Calculated properties

CaLaTiMoO6 (space group P21) / r2SCAN+U / maximum local moment m_max 1.64 μ_B / saturation magnetization 0.00 T / FM stabilisation energy against the most favourable competing order -14 meV per magnetic atom